First-principles data

crystal	system	functional	remark	result
bare TiN(100) slab	reaction Ru(tmm)(CO)3 → Ru(tmm)(CO)2* + CO* (Ru(tmm)(CO)3 = tricarbonyl(trimethylenemethane)ruthenium) at a full inhibitor layer of p-toluidine (bound by toluidine → C7H8N* + ½ H2; 5.6 per nm²), less one molecule per cell,, A = 1.78 nm² per cell	optB88-vdW//r²SCAN+rVV10	not checked against measurements; from a constrained structure, not a true saddle; its electronic state is in doubt	activation barrier (from the adsorbed state) 5.02 eV
bare Ru(0001)	reaction Ru(tmm)(CO)3 → Ru(tmm)(CO)2* + CO* (Ru(tmm)(CO)3 = tricarbonyl(trimethylenemethane)ruthenium) at a full inhibitor layer of octylphosphonic acid (bound by OctPO3H2 → PC8H18O3* + ½ H2; 5.7 per nm²), less one molecule per cell,, 1.57 nm² cell, gas at 10 Pa	transition-state theory on rev-vdW-DF2//r²SCAN+rVV10	not checked against measurements; from a constrained structure, not a true saddle; the final products' energy is unknown; the inhibitors move aside, over an unknown barrier; the reference layer relaxed to a lower form; with estimated vibrations	log10 of the net rate per site in s⁻¹, ignoring competing reactions (150 °C) -57.5; log10 of the net rate per site in s⁻¹, ignoring competing reactions (250 °C) -46.7; log10 of the net rate per site in s⁻¹, ignoring competing reactions (350 °C) -39.4
disordered RuO2 layer on Ru(0001), with 3.8 OH per nm² (a model of ruthenium's native oxide)	reaction Ru(EtCp)2 → C14H17Ru* + H* (by C-H scission, on the surface's metal atoms; Ru(EtCp)2 = bis(ethylcyclopentadienyl)ruthenium) at a full inhibitor layer of aniline (bound by aniline + OH* → C6H6N* + H2O; 3.8 per nm²), less one molecule per cell,, 1.57 nm² cell	r²SCAN+rVV10	its electronic state is in doubt; one patch of a glass that a learned potential made; other bonds change too; the inhibitors move aside, over an unknown barrier	Bader charge of the reacting Ru atom at the transition state 1.58 e; Bader charge of the reacting C atom at the transition state -0.36 e; Bader charge of the reacting H atom at the transition state 0.34 e
wurtzite CoO(0001) with 5.7 bridging OH per nm² (a model of cobalt's native oxide)	inhibitor layer of trimethoxy(propyl)silane (bound by Si(nPr)(OMe)3 + H* → SiC5H13O2* + CH4O), 1.40 nm² cell	r²SCAN+rVV10	this method missed its lab check on layers' densities and losses	saturation coverage (until sites run out or further molecules gain over 1.0 eV less than the first) 2.8 molecules per nm²
bare tungsten(110)	reaction Mo(PhEt)2 → C16H19Mo* + H* (by C-H scission; Mo(PhEt)2 = bis(ethylbenzene)molybdenum) at a full inhibitor layer of aniline (bound by aniline → C6H6N* + ½ H2; 2.7 per nm²), A = 1.48 nm² per cell	optB88-vdW//r²SCAN+rVV10	not checked against measurements	activation barrier (from the adsorbed state) 1.45 eV
amorphous Si3N4 surface with 4.3 NH2 nm⁻² and 4.3 NH nm⁻²	reaction N-H* + Ru(tmm)(CO)3 → N-Ru(CO)3(tmm·H)* (Ru(tmm)(CO)3 = tricarbonyl(trimethylenemethane)ruthenium) at a full inhibitor layer of 1,2-ethanedithiol (bound by ethanedithiol + NH2* → C2H5S2* + NH3; 3.4 per nm²), less one molecule per cell,, A = 1.16 nm² per cell	r²SCAN+rVV10	not checked against measurements; its edge-sharing tetrahedra may be unusually reactive; one patch of a glass that a learned potential made; the reference layer relaxed to a lower form; the slab has a lower form	reaction energy (from the separated reactants to the adsorbed products) 0.26 eV
bare copper(111)	H2O adsorbed on a full inhibitor layer of 1,3-dimethylimidazol-2-ylidene (bound by IMe → C5H7N2* + ½ H2; 3.4 per nm²), A = 1.48 nm² per cell	r²SCAN+rVV10	-	change in the cell's dipole moment on adsorption (positive if its positive end points outward) -0.22 e Å; change in work function on adsorption 0.27 eV; zero-point correction to the adsorption energy 0.06 eV; harmonic entropy of adsorption (250 °C, 1 bar) -121 J/(mol K)
amorphous HfO2 substrate (OH density 6.7/nm²) after the tetrakis(dimethylamino)molybdenum precursor chemisorbs on O-H* and loses one ligand as dimethylamine to leave O-Mo(NMe2)3*	reaction Mo(NMe2)3* + H2 → MoH(NMe2)2* + HNMe2, A = 1.19 nm² per cell	HSE06-D3(BJ)//r²SCAN+rVV10	not checked against measurements; one patch of a glass that a learned potential made; the precursor's own reaction is doubtful	activation barrier (from the adsorbed state) 0.83 eV; transition-state energy (relative to the separated reactants) 0.70 eV; reaction energy (from the separated reactants to the adsorbed products) -0.20 eV; reaction energy (from the separated reactants to the separated products) 0.49 eV; desorption energy of the gaseous product 0.69 eV
non-crystalline SiO2 with 4.1 surface OH groups per square nanometer	reaction O-H* + Ru(tmm)(CO)3 → O-Ru(CO)3(tmm·H)* (Ru(tmm)(CO)3 = tricarbonyl(trimethylenemethane)ruthenium) at a full inhibitor layer of benzoic acid (bound by PhCOOH + OH* → C7H5O2* + H2O; 3.4 per nm²), A = 1.45 nm² per cell	r²SCAN+rVV10	not checked against measurements; from a constrained structure, not a true saddle; one patch of a glass that a learned potential made; other bonds change too; the slab has a lower form	transition-state energy (relative to the separated reactants) 2.50 eV; activation barrier (from the adsorbed state) 3.10 eV; shift of the transition-state energy by the inhibitor (inhibited less uninhibited surface, each at its best site) 2.33 eV
bare molybdenum(110)	reaction MoO2Cl2 → MoOCl2* + O* at a full inhibitor layer of (dimethylamino)dimethyl(octyl)silane (bound by SiMe2(nOct)(NMe2) → SiC12H28N* + ½ H2; 2.6 per nm²), 1.54 nm² supercell, gas pressure 10 Pa	transition-state theory on r²SCAN+rVV10	not checked against measurements; from a constrained structure, not a true saddle; the top may be a constrained point on the way into the layer; with estimated vibrations	log10 of the reaction probability per collision (400 °C) -1.1
hydroxylated wurtzite ZnO(0001), with 5.6 bridging OH per nm²	tetrakis(dimethylamido)hafnium adsorbed on a full inhibitor layer of (dimethylamino)trimethylsilane (bound by SiMe3(NMe2) + H* → SiC3H9* + C2H7N; 2.8 per nm²), less one molecule per cell,, 1.44 nm² cell	transition-state theory on HSE06-D3(BJ)//r²SCAN+rVV10	not checked against measurements; the polar slab has an unscreened field; with estimated vibrations	Arrhenius activation energy of molecular desorption (250 °C) 1.82 eV; log10 of the rate constant of molecular desorption in s⁻¹ (150 °C) 2.9; log10 of the rate constant of molecular desorption in s⁻¹ (250 °C) 7.0; log10 of the rate constant of molecular desorption in s⁻¹ (350 °C) 9.8
hydroxylated m-ZrO2(-111) surface (4.5 bridging OH/nm²)	MoCl5 adsorbed on a full inhibitor layer of ethanol (bound by EtOH + OH* → C2H5O* + H2O; 4.5 per nm²), less one molecule per cell,, 1.33 nm² supercell, gas pressure 10 Pa	transition-state theory on r²SCAN+rVV10	not checked against measurements; with estimated vibrations	log10 of the equilibrium fractional coverage by the intact molecule, ignoring reactions (400 °C) -0.7